compound; symmetry; case; functional; remark; result
amorphous HfO2 with 6.7 OH per nm²; -; "band of the bend of OH bonded to two Hf (the highest in wavenumber of 7 such; one mode per cell) at the reacting site after the step O-HfCl3* + H2O → O-HfCl2(OH)* + HCl (earlier: HfCl4 binds at O-H and loses Cl as HCl), 1.2 nm² cell"; r²SCAN+rVV10; "such values missed their lab check in r2SCAN+rVV10; one small patch, and a learned potential made the glass; the product may have lower forms"; "harmonic wavenumber 1299 cm-1; harmonic wavenumber with D in place of H 940 cm-1"
Si(110) surface with all other sites capped by H; -; band of the bend of SiH bonded to Ge and two Si (2 modes per cell) at the reacting site before the step Br* + H* → HBr(g) (at two bonded surface atoms (Ge-Br and Ge-H)), 1.3 nm² cell; r²SCAN+rVV10; -; "harmonic wavenumber (intensity-weighted mean) 624 cm-1; harmonic wavenumber with D in place of H 472 cm-1"
bare (110)-oriented Mo; -; "band of the C-H stretch of CH2 bonded to C and three Mo (the lower in wavenumber of 2 such; one mode per cell) at the reacting site after the step Et* → CH2=CH2* + H* (earlier: Et is adsorbed alone), 1.1 nm² cell"; r²SCAN+rVV10; "such values missed their lab check in r2SCAN+rVV10; the product may have lower forms"; "harmonic wavenumber 2476 cm-1; anharmonic wavenumber (Morse estimate) 2339 cm-1; harmonic wavenumber with D in place of H 1813 cm-1"
a-SiO2 with 4.1 surface OH sites per nm²; -; band of the Si-O stretch of O bonded to Hf and Si (one mode per cell) at the reacting site after the step O-H* + O-Hf(OMe)3* → (O)2Hf(OMe)2* + MeOH (earlier: Hf(OMe)4 monomer binds at O-H and loses OMe as MeOH), 1.5 nm² cell; r²SCAN+rVV10; "such values missed their lab check in r2SCAN+rVV10; one small patch, and a learned potential made the glass; the product may have lower forms"; "harmonic wavenumber 1035 cm-1; harmonic wavenumber with D in place of H 1037 cm-1"
(10-10) face of beta-Si3N4 carrying 4.5 NH2 sites and 4.5 NH sites per nm²; -; band of the Si-N stretch of NH2 bonded to Si (2 modes per cell) at the reacting site before the step N-H* + SiMe3(NMe2) → N-SiMe3* + HNMe2, 1.3 nm² cell; GGA-PBEsol; such values missed their lab check in r2SCAN+rVV10; harmonic wavenumber (intensity-weighted mean) 823 cm-1
a-InGaZnO4 with 6.9 surface OH sites per nm²; -; "band of the Ti-Cl stretch of Cl bonded to Ti (mixed with the Ti-Cl stretch of Cl bonded to Ga and Ti; Zn-O stretch of OH bonded to two Zn; the lower in wavenumber of 2 such; one mode per cell) at the reacting site after the step O-H* + TiCl4 → O-TiCl3* + HCl, 1.2 nm² cell"; r²SCAN+rVV10; "such values missed their lab check in r2SCAN+rVV10; one small patch, and a learned potential made the glass; the product may have lower forms; less sure, as it couples to atoms that were held"; "harmonic wavenumber 381 cm-1; harmonic wavenumber with D in place of H 364 cm-1"
tetragonal rutile SnO2; -; N_O-H_i associate, charge 0, Cs symmetry, local vibrational mode: the 4th highest of 4, in a phonon gap; r²SCAN; its lab check passed, but had no case like this; "harmonic wavenumber 417 cm-1; harmonic wavenumber (D in place of the defect's H) 409 cm-1; harmonic wavenumber (¹⁵N in place of ¹⁴N at the defect's N) 409 cm-1"
Si0.5Ge0.5(100) surface with OH on the dimer Si and H on the dimer Ge, in a zigzag pattern along each row; -; band of the bend of GeH bonded to three Si (2 modes per cell) at the reacting site before the step O-H* + HfCl4 → O-HfCl3* + HCl, 1.2 nm² cell; rev-vdW-DF2; one random arrangement of the alloy; harmonic wavenumber (intensity-weighted mean) 536 cm-1
zinc blende GaP; F-43m; Cd_Ga-O_P associate, charge -2, Cs symmetry, local vibrational mode: the only one; RPBE at r²SCAN's lattice; -; harmonic wavenumber (64-site cell, one k-point) 550 cm-1
bare (110)-oriented W; -; band of the umbrella of CH3 bonded to C (one mode per cell) at the reacting site after the step EtSH → SEt* + H* (EtSH dissociates at a bond to H), 1.1 nm² cell; GGA-PBEsol; "such values missed their lab check in r2SCAN+rVV10; the product may have lower forms"; harmonic wavenumber 1331 cm-1
zinc blende GaAs; -; As_Ga-Be_Ga associate, charge 0, Cs symmetry, local vibrational mode: the 2nd highest of 3; RPBE at r²SCAN's lattice; -; harmonic wavenumber (64-site cell, one k-point) 521 cm-1
zinc-blende InP; F-43m; Be on In's site next to O on P's site, charge 0, C3v symmetry, local vibrational mode: the highest of 8, 2-fold degenerate; PBEsol at r²SCAN's lattice; -; harmonic wavenumber (64-site cell, one k-point) 548 cm-1
MgO; Fm-3m; Ti_Mg-H_i associate, charge 0, C3v symmetry, local vibrational mode: the 2nd highest of 2, 2-fold degenerate; r²SCAN; -; "harmonic wavenumber 1553 cm-1; harmonic wavenumber (from the fewer displacements used to compare functionals) 1569 cm-1; harmonic wavenumber (D in place of the defect's H) 1120 cm-1"
fluorite CaF2; -; Y_Ca-H_i associate, charge 0, C4v symmetry, local vibrational mode: the 2nd highest of 3, 2-fold degenerate; RPBE at r²SCAN's lattice; -; harmonic wavenumber 1008 cm-1
Ge-I; -; As_Ge-H_i associate, at the measured lattice, charge 0, C3v symmetry, local vibrational mode: the 2nd highest of 2, a bend or wag of H across its bond to Ge, 2-fold degenerate; HSE; the cell may be too small; harmonic wavenumber (64-site cell, one k-point) 792 cm-1
sphalerite ZnTe; -; H_i, charge -1, C2v symmetry, local vibrational mode: the 2nd highest of 4; PBEsol at r²SCAN's lattice; -; harmonic wavenumber (64-site cell, one k-point) 988 cm-1